Relaxed structures from a DFT study of an ordered monolayer of the aminosilane C15H36N2Si (O-H* + R-SiMe2(NMe2) → O-SiMe2R* + HNMe2, R = 11-aminoundecyl) on β-Si3N4(0001) with 6.0 OH and 6.0 NH per nm²; 2 molecules per nm², 1 per cell

They can include metastable forms, forms that only their symmetry keeps from distorting, and reference structures, such as a clean host or a free molecule. Many lattices were held, and may come from another functional. Learned potentials proposed many of the starting structures, and made any amorphous part.

A slab (13 C, 41 H, 21 N, 3 O and 16 Si atoms), relaxed in rev-vdW-DF2 with the first 20 atoms held:
94
Lattice="6.5791 3.7984 0 -6.5791 3.7984 0 0 0 48" pbc="T T F"
H 1.971 1.461 1
H 4.328 4.775 1
H 0.28 5.159 1
H -0.657 2.727 1.36
H -3.89 3.005 1.359
H -2.033 5.664 1.36
Si 1.52 2.207 2.197
N -0.203 2.392 2.197
N -4.406 2.779 2.197
N 2.193 3.798 2.197
Si 3.908 4.011 2.197
Si 1.152 5.177 2.197
N -1.97 6.225 2.197
N 1.97 1.372 3.649
Si -1.152 2.42 3.649
Si -3.908 3.586 3.649
N -2.193 3.798 3.649
N 4.406 4.818 3.649
N 0.203 5.205 3.649
Si -1.52 5.389 3.649
Si 1.512 2.206 5.108
N -0.218 2.393 5.109
N -4.39 2.788 5.106
N 2.191 3.801 5.136
Si 3.915 4.005 5.12
Si 1.153 5.19 5.112
N -1.964 6.208 5.116
N 1.974 1.381 6.561
Si -1.148 2.4 6.589
Si -3.909 3.594 6.575
N 4.411 4.793 6.592
N 0.22 5.237 6.577
Si -1.505 5.388 6.592
N -2.188 3.793 6.686
Si 1.551 2.209 8.038
N -0.133 2.402 7.962
N -4.391 2.727 7.999
N -2 6.231 8.038
Si 3.916 4.03 8.08
Si 1.144 5.142 8.055
N 2.208 3.793 8.197
H -3.591 2.628 8.636
H -2.532 5.598 8.656
H -0.585 2.754 8.807
H -4.681 4.185 9.212
H -0.619 5.762 9.19
O 2.092 1.349 9.345
O 4.388 4.907 9.372
O 0.158 5.172 9.375
H -0.528 3.281 10.944
Si -2.176 1.393 11.03
H -3.47 3.537 11.009
H 0.311 1.709 11.055
H 1.996 5.932 11.097
C -0.572 2.274 11.395
C -3.611 2.529 11.435
H 3.617 2.877 11.535
H -0.451 6.371 11.468
C 4.289 3.603 12.036
C -0.942 6.745 12.385
H -0.488 2.404 12.485
H -3.672 2.654 12.531
H 0.669 4.512 12.716
H 6.325 3.706 12.805
H 3.771 3.877 12.978
H -1.795 4.855 13.006
C -1.069 5.599 13.39
H 1.509 2.442 13.612
C 0.262 4.897 13.669
H 1.002 5.634 14.035
H -1.498 5.991 14.334
H -0.772 3.161 14.436
H -4.169 4.032 14.409
C 1.344 2.792 14.65
C 0.144 3.741 14.666
H 2.267 3.33 14.934
H 3.303 5.567 15.153
H 0.229 1.052 15.287
C -4.246 4.384 15.456
C 1.17 1.573 15.556
H -0.011 4.14 15.688
H -3.298 4.914 15.666
C -3.254 2.155 16.189
H 1.227 6.481 16.217
H -2.274 2.658 16.309
C -4.375 3.177 16.386
H 1.054 1.905 16.609
N 4.282 3.777 16.822
H 5.216 4.19 16.892
H 2.266 4.282 17.055
C 3.252 4.773 17.151
H -4.383 3.523 17.438
H 4.255 2.989 17.473
H 3.317 5.153 18.194

A slab (13 C, 41 H, 21 N, 3 O and 16 Si atoms), relaxed in rev-vdW-DF2 with the first 20 atoms held:
94
Lattice="6.5791 3.7984 0 -6.5791 3.7984 0 0 0 48" pbc="T T F"
H 1.971 1.461 1
H 4.328 4.775 1
H 0.28 5.159 1
H -0.657 2.727 1.36
H -3.89 3.005 1.359
H -2.033 5.664 1.36
Si 1.52 2.207 2.197
N -0.203 2.392 2.197
N -4.406 2.779 2.197
N 2.193 3.798 2.197
Si 3.908 4.011 2.197
Si 1.152 5.177 2.197
N -1.97 6.225 2.197
N 1.97 1.372 3.649
Si -1.152 2.42 3.649
Si -3.908 3.586 3.649
N -2.193 3.798 3.649
N 4.406 4.818 3.649
N 0.203 5.205 3.649
Si -1.52 5.389 3.649
Si 1.512 2.205 5.109
N -0.219 2.392 5.109
N -4.391 2.788 5.106
N 2.191 3.801 5.139
Si 3.915 4.004 5.12
Si 1.153 5.189 5.113
N -1.964 6.208 5.115
N 1.972 1.381 6.562
Si -1.149 2.4 6.587
Si -3.909 3.594 6.574
N 4.412 4.791 6.593
N 0.221 5.238 6.579
Si -1.505 5.386 6.59
N -2.189 3.793 6.681
Si 1.547 2.209 8.04
N -0.135 2.414 7.959
N -4.386 2.725 7.998
N -2.006 6.226 8.034
Si 3.917 4.026 8.08
Si 1.143 5.144 8.06
N 2.208 3.793 8.209
H -3.584 2.625 8.633
H -2.533 5.59 8.654
H -0.59 2.752 8.808
H -4.696 4.167 9.185
H -0.617 5.786 9.192
O 2.069 1.331 9.343
O 4.414 4.895 9.369
O 0.157 5.192 9.378
H -0.728 3.437 10.888
Si -2.164 1.375 11.026
H 0.266 1.978 11.129
H -3.711 3.33 11.062
H 1.934 5.598 11.07
C -3.734 2.295 11.444
C -0.687 2.46 11.399
H 2.71 2.517 11.416
H -1.375 6.658 11.545
C 4.512 3.58 12.025
C 3.165 2.909 12.343
H -3.818 2.362 12.54
H -0.66 2.666 12.484
H 2.454 3.66 12.737
H -5.035 4.478 12.725
H 5.011 3.864 12.976
H -2.562 4.824 12.997
C -3.292 5.573 13.364
H 0.736 6.212 13.635
C -4.62 4.878 13.668
H 1.225 1.823 14.03
H 3.718 2.176 14.304
H -0.144 4.02 14.422
H -3.575 3.157 14.466
C -4.495 3.736 14.681
C 0.889 6.579 14.669
H -0.033 7.137 14.923
H -1.103 1.776 15.19
H 2.008 4.875 15.402
C -0.095 4.371 15.472
C 1.045 5.381 15.605
H -4.35 4.147 15.7
H -1.063 4.876 15.663
H 4.491 3.42 16.056
C -1.111 2.163 16.23
H 1.003 2.667 16.231
H -2.083 2.67 16.361
C 0.03 3.166 16.404
H 1.115 5.728 16.654
N 4.403 3.873 16.972
H -0.052 0.495 17.11
C -1.046 0.986 17.198
H 0.057 3.518 17.453
H 4.391 3.123 17.667
H -1.121 1.364 18.233

A slab (13 C, 41 H, 21 N, 3 O and 16 Si atoms), relaxed in rev-vdW-DF2 with the first 20 atoms held:
94
Lattice="6.5791 3.7984 0 -6.5791 3.7984 0 0 0 48" pbc="T T F"
H 1.971 1.461 1
H 4.328 4.775 1
H 0.28 5.159 1
H -0.657 2.727 1.36
H -3.89 3.005 1.359
H -2.033 5.664 1.36
Si 1.52 2.207 2.197
N -0.203 2.392 2.197
N -4.406 2.779 2.197
N 2.193 3.798 2.197
Si 3.908 4.011 2.197
Si 1.152 5.177 2.197
N -1.97 6.225 2.197
N 1.97 1.372 3.649
Si -1.152 2.42 3.649
Si -3.908 3.586 3.649
N -2.193 3.798 3.649
N 4.406 4.818 3.649
N 0.203 5.205 3.649
Si -1.52 5.389 3.649
Si 1.511 2.205 5.108
N -0.219 2.392 5.11
N -4.389 2.788 5.108
N 2.191 3.801 5.136
Si 3.914 4.005 5.119
Si 1.153 5.19 5.112
N -1.965 6.208 5.116
N 1.967 1.378 6.561
Si -1.148 2.399 6.59
Si -3.908 3.595 6.578
N 4.413 4.792 6.591
N 0.221 5.242 6.577
Si -1.504 5.389 6.591
N -2.187 3.794 6.686
Si 1.549 2.213 8.036
N -0.138 2.405 7.97
N -4.386 2.732 8.007
N -2.001 6.229 8.037
Si 3.914 4.026 8.076
Si 1.147 5.148 8.055
N 2.205 3.796 8.188
H -3.579 2.617 8.635
H -2.536 5.597 8.654
H -0.576 2.832 8.789
H -4.662 4.192 9.206
H -0.624 5.757 9.186
O 2.106 1.359 9.339
O 4.362 4.908 9.37
O 0.157 5.17 9.372
H -1.268 3.691 10.786
H -3.05 3.591 10.919
Si -2.005 1.31 11.024
H 0.494 1.257 11.061
H -0.175 7.21 11.209
C -2.101 3.16 11.279
H 1.45 5.312 11.438
C -0.319 0.664 11.508
H 2.94 3.291 11.492
C 3.241 4.22 12.017
H -2.038 3.386 12.354
C 1.997 5.056 12.363
H -0.213 0.71 12.606
H -0.765 5.321 12.672
H 2.301 6.018 12.819
H 0.765 3.357 12.895
H 3.727 3.884 12.955
C 1.042 4.341 13.322
H -2.997 4.99 13.591
C -0.23 5.135 13.622
H 0.037 6.134 14.017
H -1.227 3.352 14.34
H 1.573 4.117 14.269
H 1.25 0.937 14.434
C -1.169 4.427 14.602
C -2.584 5.009 14.619
H -2.539 6.079 14.899
H 5.44 4.422 15.184
H -3.541 3.194 15.292
C 1.604 1.005 15.482
C -3.544 4.272 15.553
H -0.737 4.457 15.622
H 1.6 2.08 15.74
H 3.07 4.128 16.005
C -0.818 0.768 16.236
H 0.661 6.782 16.192
H -0.858 1.858 16.423
C -5.958 4.072 16.398
H -3.174 4.339 16.595
N 3.351 4.251 16.982
H -1.751 6.569 17.01
C 4.757 3.864 17.156
H 3.229 5.246 17.19
H -5.64 4.198 17.45
H 5.029 4.048 18.21
